Calculated properties

formula; symmetry; system; method; electron affinity χ [eV]
CdNiCl4; C2/m; sheet, 2 layers; rVV10; 5.8